Simulation summary

With ωB97M-V//r2SCAN+rVV10, we obtain for the reaction Zn(OiPr)2* → Zn vacancy + Zn(OiPr)2(g) at a top Zn atom (originally bonded to 4 F and 1 O) on fluorinated wurtzite ZnO (10$\bar{1}$0) surface with an F coverage of 11.9 nm⁻² (1.34 nm² slab cell) (remark: not checked against measurements; the surface is metastable, as it has a lower form) a desorption energy of the etch product of 3.71 eV. With PBEsol ΔSCF on r2SCAN+rVV10 geometries, we obtain for a B atom (in BCl2; bonded to 2 Cl, and to O of the surface) of reacted BCl3 (split into BCl2 (on O) and Cl (on Si)) on dehydrated a-SiO$_2$ (strained, exposed Si sites, 1.4 free OH nm⁻²) (at a coverage of 0.69/nm²) (remark: not checked against measurements; one small patch, and a learned potential made the glass; the surface is metastable, as it has a lower form; other products may be lower) a core-level B 1s binding-energy shift (relative to B bonded to 3 Cl in gaseous BCl3) of -0.79 eV. Calculations on a surface Co atom (bonded to H and 9 Co; level with the adsorbate-free surface's top heavy atom; one of 3 alike) beside the adsorbed product of the step aniline → NHPh* + H* (aniline dissociates at a bond to H) on clean Co(0001) (at a coverage of 1.19/nm²) with PBEsol ΔSCF on r2SCAN+rVV10 geometries (remark: its lab check passed, but had no case like this; its calibration, in a metal, may not carry over; the product may have lower forms; about the mean of a spin-split line) yield a core-level Co 2p3/2 binding energy (from the Fermi level, calibrated to one measured line) of 778.21 eV. Calculations on MoO2Cl2 adsorbed on a full inhibitor layer of acetylacetone (enol) (bound by Hacac + OH* → C5H7O2* + H2O; 3.3 per nm²) on amorphous HfO$_2$ with 6.7 OH/nm² (A = 1.19 nm², P = 10 Pa) with transition-state theory on HSE06-D3(BJ)//r2SCAN+rVV10 (remark: not checked against measurements; one patch of a glass that a learned potential made; with estimated vibrations) yield a log10 of the equilibrium fractional coverage by the intact molecule, ignoring reactions (400 °C) of -7.5. Calculations on a free-standing 0.94 nm diameter [2-1-10] nanowire of Ru (space group P63/mmc) (14 atoms per repeat) with DFT-r2SCAN (remark: this method missed its lab check on elements' work functions; magnetic here, unlike the bulk, perhaps spuriously) yield a work function of 4.60 eV. Calculations on an O atom (neighbours Ga at 1.96 Å (which has 5 O), Zn at 2.00 Å (4 O), In at 2.08 Å (4 O); 2.62 Å from the defect) at an O vacancy holding one H (charge +1; as H on metal; the missing O was bonded to 1 Ga and 2 Zn; nearest metals Ga at 1.5 Å, Zn at 2.0 Å, Zn at 2.6 Å, Ga at 2.9 Å and Ga at 2.9 Å) in a-InGaZnO$_4$ model prepared by cooling at 3 K/ps with HSE06 ΔSCF on r2SCAN geometries (remark: not checked against measurements; a learned potential made the glass; includes a lasting rearrangement of the glass; without the cell's charged background, about 0.2 eV higher per unit of positive charge) yield a core-level O 1s binding-energy shift (relative to its element's mean in the defect-free film) of -0.52 eV. Calculations on the reaction SiH2* → SiH* + H* (decomposition of an adsorbed fragment; the group's H moves to a surface Si atom that is bonded to its site) bridging neighbouring atoms of two dimers in one row (Si and Si) on otherwise clean Si(001)-2x1 strained in plane by +1.5% (in-plane supercell area 2.44 nm²) with r2SCAN+rVV10 (remark: a bare dimer is flat rather than buckled in some state; a state with two lone dangling bonds may have a lower, spin-polarized form; on this stretched face a flat dimer may be lower) yield a zero-point correction to the reaction energy of -0.02 eV. With r2SCAN-D4//ωB97X-D3(BJ), we obtain for the gas-phase dissociation Mo(CO)4(PMe3) → Mo(CO)4 + PMe3 (remark: not checked against measurements) a bond dissociation energy at 0 K of 1.88 eV. Calculations on the gas-phase dissociation Cu(OH)(dmap)⁻ (rearranged) → Cu(OH) + dmap⁻ (dmap: 1-dimethylamino-2-propoxo) with ωB97M-V//ωB97X-D3(BJ) (remark: not checked against measurements; the double hybrid and the other functionals disagree) yield a dissociation energy at 0 K of 3.24 eV. With DFT-PBEsol, we obtain for rocksalt-structured Al$_{0.75}$Sc$_{0.25}$N with substitutional B at a cation fraction of 4.17% (fully relaxed, single Al$_{34}$Sc$_{12}$B$_2$N$_{48}$ SQS) (remark: the same calculation in HSE06 missed its lab check) a calculated band gap (counting any defect levels) of 1.76 eV. Calculations on the gas-phase reaction Hf(iPr)(NMe2)3 → Hf(NMe2)3 + iPr with ωB97M(2)//PBE0-D3(BJ) (remark: not checked against measurements) yield a bond dissociation enthalpy at 298 K of 298.9 kJ/mol. Calculations on 1,2,4-triazole adsorbed on β-Si3N4(0001) with 6.0 NH2 and 6.0 NH per nm² (molecular adsorption, coverage 0.67 nm⁻²) with ωB97M-V//r2SCAN+rVV10 (remark: not checked against measurements) yield an adsorption energy (negative if bound) of -0.69 eV. With PBEsol on HSE06 geometries, we obtain for Ti on Si's site in 4H-SiC (space group P63mc) (4H polytype, charge -1, spin 1/2, on the quasi-cubic site of Si, about C1 symmetry, nucleus: Si with 4 C at 1.83 to 1.90 Å, 3.13 Å from the atom with the most spin) (remark: not fully relaxed; sensitive to the k-mesh; rough, as it's sensitive to the k-mesh; the isotropic part lacks core polarization) an isotropic ²⁹Si hyperfine coupling a of -35.4 MHz and an axial ²⁹Si hyperfine coupling b (A∥ = a + 2b) of -0.87 MHz. With rev-vdW-DF2, we obtain for the surface reaction Al(CH$_2$CHCH$_2$)(CH$_3$)_ads → Al(CH$_2$CHCH$_2$)_ads + CH$_3$_ads at the Al/Ni-terminated (110) surface of NiAl (remark: this method missed its lab check) an activation barrier from the adsorbed reactant of 0.67 eV. Calculations on RuH(PF$_3$)$_2$(ads) → RuH(PF$_3$)(ads) + PF$_3$(ads) on RuAl(100) with Al termination with optB88-vdW//rev-vdW-DF2 (remark: this method puts whole depositions too far uphill; an adsorbate has partly split) yield a reaction energy (each species adsorbed separately) of 0.25 eV. Calculations on a Li-on-Mg substitution in rutile MgF$_2$ (space group P4$_2$/mnm, No. 136) with DFT-r2SCAN yield a unpaired electrons (charge 0) of 1 and a unpaired electrons (charge -1) of 0.0. Calculations on Mg at the Σ13 (510)[001] symmetric tilt grain boundary in bcc Mo (substituting on the most open Mo site, one solute atom per 0.76 nm²) with DFT-r2SCAN (remark: this method missed its lab check) yield a segregation energy from a substitutional site in bulk Mo (negative if bound) of -0.81 eV. Calculations on tetragonal LaRh$_2$Si$_2$ (space group I4/mmm, No. 139) (r²SCAN geometry) with DFT-PBEsol yield a product ρλ of resistivity and mean free path (constant mean free path, along a) of 19.1 ×10⁻¹⁶ Ω m², a product ρλ of resistivity and mean free path (constant mean free path, along c) of 10.9 ×10⁻¹⁶ Ω m² and a product ρλ of resistivity and mean free path (constant mean free path, from the conductivity's mean over directions) of 15.3 ×10⁻¹⁶ Ω m². With transition-state theory on rev-vdW-DF2//r2SCAN+rVV10, we obtain for tetrakis(ethylmethylamido)hafnium adsorbed on bare (001) face of TiSi$_2$ in the C54 structure (Strukturbericht notation) (in-plane cell area 1.57 nm²) (remark: not checked against measurements; includes a rearrangement of the surface; the slab has a lower form) a Arrhenius activation energy of molecular desorption (250 °C) of 2.90 eV, a log10 of the rate constant of molecular desorption in s⁻¹ (150 °C) of -11.4, a log10 of the rate constant of molecular desorption in s⁻¹ (250 °C) of -4.8, a log10 of the rate constant of molecular desorption in s⁻¹ (350 °C) of -0.3 and a log10 of the rate constant of molecular desorption in s⁻¹ (450 °C) of 2.9. With DFT-r2SCAN, we obtain for interstitial hydrogen in amorphous gallium zinc oxide (Ga:Zn = 1:1) (averaged over O sites with 2 Ga + 2 Zn neighbours) (remark: a learned potential made the glass; not checked against measurements) an energy relative to the average O site (charge +1) of 0.17 eV. Calculations on an O atom (bonded to 3 In and 1 Zn; 3.55 Å from the defect) at an O vacancy holding two H (charge +2; as one H on metal and a hydroxyl; the missing O was bonded to 2 In, 1 Ga and 1 Zn; nearest metals In at 2.1 Å, Zn at 2.2 Å, In at 2.2 Å, Ga at 2.4 Å and Ga at 3.7 Å) in amorphous indium gallium zinc oxide with an atomic ratio of In:Ga:Zn = 10:1:1 with LAK on r2SCAN geometries (remark: such values missed their lab check; a learned potential made the glass) yield a quadrupole coupling C_Q of ¹⁷O of 2.58 MHz. With DFT-r2SCAN, we obtain for Cu (space group Fm-3m) (in compression along [111], other stresses relaxed) (remark: past the first instability in r2SCAN) a distance between the Cu-Cu neighbours that the load stretches most (at 14% compressive strain) of 2.705 Å, a distance between the Cu-Cu neighbours that the load stretches most (at 16% compressive strain) of 2.752 Å, a distance between the Cu-Cu neighbours that the load stretches most (at 18% compressive strain) of 2.805 Å and a distance between the Cu-Cu neighbours that the load stretches most (at 20% compressive strain) of 2.865 Å. With ωB97M-V/SMD//B3LYP-D4 with no outer waters, we obtain for the [MoF$_6$]²⁻ anion in water (octahedral structure, 2S + 1 = 3) a Wiberg bond order from Mo to F of 0.54. With r2SCAN-D4//ωB97X-D3(BJ), we obtain for the C$_2$F$_5$⁺ + CN⁻ channel in the electron-impact ion-pair dissociation of gas-phase C$_2$F$_5$CN (parent molecule: pentafluoropropionitrile) (remark: not checked against measurements) a thermochemical threshold energy at 0 K of 10.04 eV.